{"compound": "(010)-oriented CaYPt2 surface", "space_group": "Amm2", "system": "9.6 Å thick film", "method": "HSE06", "D(E) averaged from about 0.2 eV below to about 0.2 eV above E_F [states/eV per atom]": 0.452}
{"compound": "(10-10)-oriented GaAl2C surface", "space_group": "P6_3/mmc", "system": "10.6 Å thick film", "method": "PBEsol", "D(E) averaged from about 0.2 eV below to about 0.2 eV above E_F [states/eV per atom]": 0.186}
{"compound": "(110)-oriented Ta2MoGa surface", "space_group": "P4/mmm", "system": "4.7 Å thick film", "method": "r²SCAN+SOC", "D(E) averaged from about 0.2 eV below to about 0.2 eV above E_F [states/eV per atom]": 0.844}
{"compound": "ScNbGe", "space_group": "I4/mmm", "method": "r²SCAN+SOC", "D(E) averaged from about 0.2 eV below to about 0.2 eV above E_F [states/eV per atom]": 0.976}
{"compound": "(110)-oriented Mg3IrAu2 surface", "space_group": "P4/mmm", "system": "13.4 Å thick film", "method": "PBEsol", "D(E) averaged from about 0.2 eV below to about 0.2 eV above E_F [states/eV per atom]": 0.400}
{"compound": "Ti2SnN", "system": "slab model of the (11-20) surface, around 8 Å in thickness, indices relative to the ordered structure's axes, outermost Sn exchanged for Si", "method": "r²SCAN", "D(E) averaged from about 0.2 eV below to about 0.2 eV above E_F [states/eV per atom]": 0.548, "spin polarization ratio near the Fermi energy [%]": -0.08, "largest single-site spin moment (m_max) [Bohr magnetons]": 0.289}
{"compound": "CaY2Ag6", "space_group": "P6/mmm", "method": "LDA", "D(E) averaged from about 0.2 eV below to about 0.2 eV above E_F [states/eV per atom]": 0.616}
{"compound": "TaNbCo", "space_group": "Fmmm", "method": "r²SCAN+rVV10", "D(E) averaged from about 0.2 eV below to about 0.2 eV above E_F [states/eV per atom]": 0.834}
{"compound": "(100)-oriented ordered Hf2Ge0.5Si0.5 surface", "space_group": "I422", "system": "6.5 Å thick film", "method": "r²SCAN", "D(E) averaged from about 0.2 eV below to about 0.2 eV above E_F [states/eV per atom]": 0.716}
{"compound": "(10-10)-oriented Zr4CN3 surface", "space_group": "P-3m1", "system": "13.8 Å thick film", "method": "HSE06", "D(E) averaged from about 0.2 eV below to about 0.2 eV above E_F [states/eV per atom]": 0.220}
{"compound": "DyAgTe2", "space_group": "P-421m", "method": "r²SCAN", "D(E) averaged from about 0.2 eV below to about 0.2 eV above E_F [states/eV per atom]": 0.758, "spin polarization ratio near the Fermi energy [%]": -72.68, "largest single-site spin moment (m_max) [Bohr magnetons]": 4.809}
{"compound": "CrRh", "space_group": "P4/mmm", "method": "PBEsol", "D(E) averaged from about 0.2 eV below to about 0.2 eV above E_F [states/eV per atom]": 0.877, "average Fermi velocity [10⁵ m/s]": 4.323, "G_Hill [GPa]": 168.5, "Hill-averaged Young's modulus [GPa]": 423.8, "C11 [GPa]": 602.6, "C12 [GPa]": 82.47}
{"compound": "WIr", "system": "(110) film, about 8 Å thick ({100} on the underlying cubic axes), with Ni for the outermost Ir", "method": "HSE12", "D(E) averaged from about 0.2 eV below to about 0.2 eV above E_F [states/eV per atom]": 0.407}
{"compound": "CaCu2Al", "system": "(11-20) film, about 10 Å thick", "method": "SCAN+rVV10", "D(E) averaged from about 0.2 eV below to about 0.2 eV above E_F [states/eV per atom]": 0.519}
{"compound": "HfTe2", "space_group": "R-3m", "system": "sheet, 2 layers", "method": "rev-vdW-DF2", "D(E) averaged from about 0.2 eV below to about 0.2 eV above E_F [states/eV per atom]": 0.278}
{"compound": "MgAu4CuAl2", "space_group": "R-3m", "method": "HSE12", "D(E) averaged from about 0.2 eV below to about 0.2 eV above E_F [states/eV per atom]": 0.199}